Computed values

We ran B3LYP-D4/C-PCM on the second intermediate in the aqueous cleavage of the Si-O bond of Si(OH)F2-OSiH3 (a cluster model of SiO2) by water (helped by H2PO4⁻) (3 further explicit waters, etchant at 1 mol/L, associative path; at this point: adduct) and found that its Si-O distance (bond to the leaving group) is 1.679 Å.
We ran optB88-vdW//r²SCAN+rVV10 on the reaction N-H* + RuCpEt(CO)2 → N-RuEt(CO)2* + CpH (RuCpEt(CO)2 = dicarbonyl(cyclopentadienyl)(ethyl)ruthenium) at a full inhibitor layer of acetic acid (bound by AcOH + NH2* → C2H3O2* + NH3; 4.3 per nm²), less one molecule per cell, on a-Si3N4 with 4.3 NH2/nm² and 4.3 NH/nm² (A = 1.16 nm² per cell) (remark: not checked against measurements; its edge-sharing tetrahedra may be unusually reactive; one patch of a glass that a learned potential made; the slab has a lower form) and found that its transition-state energy (relative to the separated reactants) is 1.37 eV, its activation barrier (from the adsorbed state) is 2.40 eV, its shift of the transition-state energy by the inhibitor (inhibited less uninhibited surface, each at its best site) is 0.75 eV, its reaction energy (from the separated reactants to the adsorbed products) is 0.81 eV and its reaction energy (from the separated reactants to the separated products) is 1.22 eV.
We ran ωB97M-V//ωB97X-D3(BJ) on gaseous Fe(C2Me2)(CO)3 (name: (2-butyne)tricarbonyliron) (remark: a ground state's spin is unsure) and found that its change in the cation's energy on relaxing from the neutral's geometry is -1.21 eV.
We ran PBEsol on r²SCAN geometries on the (111) coherent twin boundary in BAs (F-43m, no. 216) (rotational twin, free-hole concentration 2×10²⁰ cm⁻³) (remark: not checked against measurements) and found that its fault energy is -0.9 mJ/m².
We ran LDA on r²SCAN geometries on slip by 1/2[1-10] on (111) in Ge (Fd-3m) (in the shuffle set, with 10×10²⁰ free electrons per cm³) (remark: not checked against measurements) and found that its unstable stacking fault energy (relaxed only along the normal) is 990 mJ/m².
When the gas-phase reaction Ta(SiH3)Cl4 → TaCl4 + SiH3 is calculated with PBE0-D3(BJ), the Ta-Si distance to the leaving ligand in the reactant is 2.635 Å, the total Wiberg-Mayer bond order to the leaving ligand is 0.89, the relaxed force constant of the bond that breaks is 134 N/m, the Bader charge on the leaving ligand in the reactant is 0.00 e and the electronic dissociation energy to unrelaxed fragments is 230 kJ/mol.
We ran RPBE//rev-vdW-DF2 on the reaction Si2* → 2 Si* on Si-terminated tetragonal WSi2(112) (remark: the surface itself rearranges; the saddle has no imaginary mode on a rigid slab) and found that its activation barrier from the adsorbed reactant is 0.25 eV.
We ran r²SCAN+rVV10 on MoOCl4 on dried a-SiO2, free OH density 1.4 × 10¹⁴ cm⁻², with strained, exposed Si (coverage 0.69 per nm², reacted: its Mo on 1 O, its O on 1 Si, inserted into a surface bond, and in the surface 1 Si-O bond opened) (remark: this method missed its lab check; one small patch, and a learned potential made the glass; the surface is metastable, as it has a lower form; other products may be lower) and found that its reactive adsorption energy from the gas (negative if exothermic) is -1.60 eV.
We ran HSE06//r²SCAN+rVV10 on the removal of one surface atom as H2O(g) on initially clean α-Al2O3(0001) surface after adsorption of 10.2 HBr molecules per nm² (surface area of 1.37 nm² per cell) (remark: not checked against measurements; a rebuilt layer, which a real surface needn't reach; an upper bound) and found that its removal energy (at the easiest site found, with any ligands taken from the surface) is 0.68 eV.
When gaseous MgH(NEtMe)⁺ (doublet, cation of: (ethylmethylamido)hydridomagnesium) is calculated with ωB97X-D3(BJ), the Mg-H distance (center to ligand) is 1.663 Å, the Mg-N distance is 2.070 Å and the H-Mg-N angle is 172 degrees.
When the reaction Al(Me-amd)(CH3)2* → Al(CH3)2* + Me-amd* on Ru(10-11) (Me-amd: N,N'-dimethylacetamidinate) is calculated with harmonic transition-state theory on RPBE//rev-vdW-DF2, the log10 of the forward rate constant in s⁻¹ (200 °C) is 9.4, the log10 of the forward rate constant in s⁻¹ (300 °C) is 10.1, the log10 of the forward rate constant in s⁻¹ (400 °C) is 10.5, the log10 of the backward rate constant in s⁻¹ (300 °C, per site at unit coverages) is 3.2 and the log10 of the reaction probability per collision from the gas (300 °C) is -8.7.
We ran r2SCAN on an O atom (bonded to 2 Ga and 2 Zn at 1.85 to 2.13 Å) in amorphous multicomponent oxide with In, Ga and Zn cations in a mole ratio of 1:3:6 (pristine, quenched model 1) (remark: such values missed their lab check; a learned potential made the glass) and found that its quadrupole coupling C_Q of ¹⁷O is -3.62 MHz and its field-gradient asymmetry η is 0.24.
We ran HSE06 on a complex of an O vacancy defect and Ge substituting for La (Vac_O–Ge_La) in hexagonal La2O3 (most favourable atomic arrangement for each defect charge) (remark: not checked against measurements) and found that its lowest principal value of the elastic dipole (positive if it expands the crystal) (charge +1, Fermi level at the valence band top) is -6.8 eV, its middle principal value of the elastic dipole (positive if it expands the crystal) (charge +1, Fermi level at the valence band top) is -5.2 eV and its highest principal value of the elastic dipole (positive if it expands the crystal) (charge +1, Fermi level at the valence band top) is 5.4 eV.
We ran detailed balance with unit sticking on r²SCAN+rVV10//rev-vdW-DF2 on cyclo[CH2CH2CH2CHCH] adsorbed on Si/Ti-terminated C54-TiSi2(131) (axes a < b < c) (remark: the same calculation in rev-vdW-DF2 missed its lab check on binding energies) and found that its log10 of the desorption rate constant in s⁻¹ (200 °C) is 3.9, its log10 of the desorption rate constant in s⁻¹ (300 °C) is 6.4 and its log10 of the desorption rate constant in s⁻¹ (400 °C) is 8.1.
When Ta substituting for Cu at the unstable stacking fault for 1/6[11-2] slip on (111) in Cu (Fm-3m, no. 225) is calculated with r2SCAN (remark: not checked against measurements), the segregation energy (on the site nearest the fault plane, negative if bound) is -0.049 eV and the change in the fault energy per 1% of sites (estimated for a dilute random solution) is -2.4 mJ/m².
We ran optB88-vdW//rev-vdW-DF2 on the reaction TiNCl* + H* → TiN* + HCl* on N/Ti-terminated TiN(100) (remark: the same calculation in rev-vdW-DF2 missed its lab check; freeing the products takes more than this barrier; a lower minimum lies just before the saddle; only an estimate, as no saddle converged; a reactant or product has no intact minimum) and found that its activation barrier from the separately adsorbed reactants is 2.18 eV.